DFT results

| formula | symmetry | case | functional | result |
|---|---|---|---|---|
| TaFe2 | Fd-3m | (331) surface | r²SCAN | work function φ 4.03 eV |
| CuSnOF7 | P4mm | - | r2SCAN+rVV10 | magnetic moment 0.29 μB/atom |
| tetragonal Zr2Ta2Mn3 | I4/mmm | - | r²SCAN | largest atom-resolved magnetic moment 3.17 μ_B; saturation magnetization 0.00 T; absolute DOS spin polarization at EF 0.00 % |
| Pd5Se2 | C2/c | - | r²SCAN | incompressibility 128 GPa |
| tetragonal CoGa2 | P4/mmm | (100) face | r²SCAN | γ_surf 1.24 J/m2 |
| trigonal CuScO | P-3 | - | r²SCAN | cell volume per atom 13.0 Å³ per atom |
| monoclinic NbMnAuSnSi | Cm | - | r²SCAN | formation enthalpy -0.28 eV per atom |
| Ruddlesden-Popper Ba2ZrO4 | I4/mmm | - | r²SCAN | orientationally averaged coefficient of linear thermal expansion αL at room temperature from fully quasiharmonic r²SCAN calculations 10.6 ppm/°C; proportion of the positive part of the thermal expansion coefficient α at room temperature cancelled by phonons with Grüneisen parameter γ < 0, from the r2SCAN functional 0.00 %; lowest linear thermal expansion coefficient in any direction at room temperature (r2SCAN) 9.0 ppm/°C; highest linear thermal expansivity over all directions at room temperature from r2SCAN 11.8 ppm/°C |
| Sb2O3 | Fd-3m | - | r2SCAN+rVV10 | shear modulus μ 18 GPa; Young modulus 44 GPa |
| ThZr2Fe9 | R-3m | (01-12) surface | r²SCAN | work function φ 3.93 eV |
| triclinic Cu4AuPO4 | P-1 | - | r2SCAN+rVV10 | cell volume per atom 12.1 Å³ per atom |
| cubic perovskite SrCoO3 | - | - | r²SCAN | incompressibility 158 GPa |